First-principles data

Task: estimate the DFT-r2SCAN result for the (100) facet of NaRbO (P4/nmm) (4.0 Å thick).
Answer: CBM depth below vacuum 0.93 eV

Task: estimate the r2SCAN+SOC result for a substitutional Ir atom (Ir_Au) in face-centered cubic gold (1/27 substitution) (remark: doubtful).
Answer: near-Fermi-level density of states (DOS, window half-width ≈ 0.4 eV) 0.301 states/eV per atom

Q: What does r2SCAN+SOC give for substitutional Hf on the Sc site (Hf_Sc) in ZnNiRuSc (F4̄3m) (1/8 substitution)?
A: The near-Fermi-level density of states (DOS, window half-width ≈ 0.4 eV) is 0.601 states/eV per atom.

Task: estimate the vdW-DF3-opt1 result for substitutional Ta on the vanadium site (Ta_V) (next to 6 Al and 6 V) in Al₄V₅ (I4/mmm) (1/15 substitution).
Answer: near-Fermi-level density of states (DOS, window half-width ≈ 0.4 eV) 0.698 states/eV per atom

Q: What does DFT-PBEsol give for Cu₂NaH₂Se₂O₁₀ (C2/m)?
A: The highest spin moment of any atom is 0.272 μB.

Q: What does PET-OMAD-S (machine-learned potential) give for HfTa2C2 (Immm) (remark: without LO-TO splitting)?
A: The highest Γ-point phonon frequency is 674 1/cm.

Task: estimate the r2SCAN+D3(BJ) result for an atomically thin sheet of γ-H₄NBr (P4/nmm) (1L nanosheet).
Answer: CBM depth below vacuum 1.89 eV

Q: What does BEEF-vdW give for Rb3PtO4 (I4/mmm)?
A: The near-Fermi-level density of states (DOS, window half-width ≈ 0.4 eV) is 0.971 states/eV per atom.

Task: estimate the DFT-PBEsol result for neutral Li at an interstitial site (Liᵢ) in Ga₃In₂As₄Sb (I4̄m2) (supercell size: 30 atoms, reference: pure elements).
Answer: E_form -0.15 eV

Q: What does DFT-HSE06 give for a neutral Br vacancy in a sheet of PtSe2Br2 (20-atom cell, from the pure elements)?
A: The E_form is 1.17 eV.

Q: What does DFT-PBEsol give for substitutional Y on the Gd site (Y_Gd) in La₃GdO (Cmmm) (1/6 substitution)?
A: The lattice parameter a is 7.190 Å, the unit cell dimension b is 7.197 Å, the unit cell dimension c is 5.082 Å, the average distance from the dopant site to its 12 nearest neighbors is 3.600 Å and the relative variation of the volume per atom is 0.117 %.

Task: estimate the r2SCAN+D3(BJ) result for In₂MgSr₈ (Immm).
Answer: formation energy -0.20 eV per atom

Task: estimate the DFT (LDA) result for a neutral As vacancy (site 2 of 2) in In5N2As2Sb (Cm) (30-atom cell, from the pure elements) (remark: doubtful: it includes the strain energy of another functional's geometry).
Answer: E_form 1.04 eV

Q: What does DFT (LDA) give for the (001) facet of Ni₂ScGe₃ (I4/mmm) (11.9 Å thick)?
A: The calculated band gap Eg is 0.00 eV.

Task: estimate the DFT-PBEsol result for SnNb₅Ge₂ (Fmmm).
Answer: near-Fermi-level density of states (DOS, window half-width ≈ 0.4 eV) 0.458 states/eV per atom

Task: estimate the DFT-HSE06 result for a neutral Sn-on-Ge antisite (Sn_Ge) (next to 1 Si and 3 Sn) in SnGe₃Si (P1) (30-atom supercell).
Answer: near-Fermi-level density of states (DOS, window half-width ≈ 0.4 eV) 0.037 states/eV per atom